zinc-blende Si0.5Ge0.5, (V(Si)–V(Si)) defect complex, ordered-alloy cell, N↑ − N↓ equivalent to 1 μB with defect charge +1 and 0 μB with defect charge 0; HISS (remark: the same atoms are lower as another defect; it has rearranged away from the named sites; the spin is unsure; may be a broken-symmetry spin state; this method missed its lab check); transition level above valence band (+1/0): 0.21 eV; transition level below conduction band (+1/0): 1.14 eV
Ga DB (As_2O back-bonded) near Al2O3/GaAs(001) with Ga termination, 0.8 Å into the GaAs from interface 1, the upper cation-terminated (001) face of GaAs against Al2O3, total charge 0, reaction: Ga-H + HF → Ga-F + H2; DFT-r2SCAN (remark: one path at one site in one model; the products have a lower arrangement; not checked against measurements); reverse barrier: 1.38 eV
an O vacancy in amorphous InGaZnO4 (cooled at 270 K/ps), 168-atom sample no. 5; DD-PBE0 + transition-state theory with r²SCAN prefactors (remark: a learned potential made the glass; not checked against measurements; corrected for the glass's own relaxation; a lower path may be missing); log10 of the defect's diffusivity in cm²/s (charge +2, at 100 °C): -15.6; log10 of the defect's diffusivity in cm²/s (charge +2, at 200 °C): -12.9; log10 of the defect's diffusivity in cm²/s (charge +2, at 300 °C): -11.1; log10 of the defect's diffusivity in cm²/s (charge +2, at 400 °C): -9.9
electron-induced heterolysis TiF(OH) → TiF⁺ + OH⁻ in the gas phase; B2GP-PLYP-D3(BJ)//ωB97X-D3(BJ) (remark: not checked against measurements); thermochemical threshold energy at 0 K: 10.46 eV
polar orthorhombic (Pca21) Hf0.5Zr0.5O2, single-domain (111) epitaxial film at 0% in-plane biaxial strain, single Hf16Zr16O64 SQS, 1 ∥ long axis, 3 ∥ polarization defined relative to the fluorite phase; DFT (LDA) (remark: not checked against measurements); piezoelectric constant e33: -1.61 C/m²; piezoelectric constant e31: -1.23 C/m²; piezoelectric constant e32: -1.52 C/m²; piezoelectric constant e15: -0.17 C/m²; piezoelectric constant e24: 0.74 C/m²
gas-phase reaction Hf(CH3)2Cp2 → Hf(CH2)Cp2 + CH4; transition-state theory on PBE0-D3(BJ) with Lindemann falloff (remark: the same calculation in ωB97M-V missed its lab check on main-group rates; the saddle lies below the separated products); log10 of the rate constant in s⁻¹ (300 °C, in 100 Pa of N2): -3.2
dissociation of adsorbed CH2CHC(O)CHCCHC into adsorbed CHCHC(O)CHCCHC and H on Ru(0001); harmonic transition-state theory on r²SCAN+rVV10//rev-vdW-DF2 (remark: the same calculation in rev-vdW-DF2 missed its lab check on barriers); log10 of the forward rate constant in s⁻¹ (200 °C): 10.1; log10 of the forward rate constant in s⁻¹ (300 °C): 10.6; log10 of the forward rate constant in s⁻¹ (400 °C): 11.0; log10 of the backward rate constant in s⁻¹ (300 °C, per site at unit coverages): 7.0
an extra W atom in amorphous Ti42C17N41, relaxed from the largest voids, mean over sites; DFT-r2SCAN (remark: not checked against measurements; a learned potential made the glass; the glass settled further at some sites); solution energy (against bulk W): 1.05 eV
surface decomposition of C2H2* to CHC* + H* on the Si termination of tetragonal-phase MoSi2(112); optB88-vdW//rev-vdW-DF2 (remark: not checked against measurements); reaction energy (each species adsorbed separately): -0.28 eV
single Hf_Si defect 2.5 Å beneath the Si-terminated t-WSi2(112) surface; rev-vdW-DF2 (remark: this method missed its lab check on pure metals); substitution energy (Hf taken from solid Hf, Si returned to solid Si): 0.94 eV; segregation energy (from the like site 4.4 Å deep, negative if this site is favored): -0.23 eV
the gas-phase dissociative electron attachment e⁻ + RhO(OH) → RhO + OH⁻; ωB97M-V//ωB97X-D3(BJ) (remark: not checked against measurements); thermochemical threshold energy at 0 K: 1.33 eV
Cl/Ge(100)-(2×1) (atomic adsorption, each dimer precovered with one OH and one H, all OH on one side of the row), at an adsorbate coverage of 0.78 per square nanometre; r²SCAN+rVV10 (remark: a self-trapped state could be lower; the gap nearly closes, so it's sensitive to the cell and method); shortest bond from adsorbate Cl to surface Ge: 2.88 Å; shortest hydrogen bond (O-H···Cl, from the surface's H to the acceptor): 2.26 Å